polar o-phase (Pca21) ZrO2 (010) film with 8 layers of metal ions and vacuum on both sides, c as the polar axis, lateral cell dimensions optimized, areas of the unrelaxed slab, no adsorbates by HSE06 on r2SCAN+rVV10 geometries (remark: not checked against measurements) → specific surface energy (mean of both faces) 1.73 J/m2, relative energy with the bulk monoclinic (P21/c) phase set to zero 424.6 meV per cation, E(parent bulk) − E(monoclinic P21/c bulk) 62.7 meV per cation, unsigned vacuum potential jump ΔV_vac between opposite faces 0.00 eV
a free-standing (001) film of 4 cation layers cut from tetragonal (P42/nmc) Hf0.5Zr0.5O2, indexed on a 3.6 × 3.6 × 5.2 Å cell, Hf and Zr in alternate planes, bare by one-shot HSE06 on r2SCAN+rVV10 orbitals and geometries (remark: not checked against measurements; it may have no barrier to the lower form; only metastable) → specific surface energy (mean of both faces) 1.28 J/m2, relative energy with the bulk monoclinic (P21/c) phase set to zero 638.0 meV per cation
antipolar Pbca HfO2 (100) slab in vacuum (6 cation layers), bare slab, Miller indices for a 10.0 × 5.2 × 5.0 Å cell by HSE06 on r2SCAN+rVV10 geometries (remark: not checked against measurements) → specific surface energy (mean of both faces) 1.95 J/m2, relative energy with the bulk monoclinic (P21/c) phase set to zero 591.5 meV per cation, E(parent bulk) − E(monoclinic P21/c bulk) 57.8 meV per cation, unsigned vacuum potential jump ΔV_vac between opposite faces 0.00 eV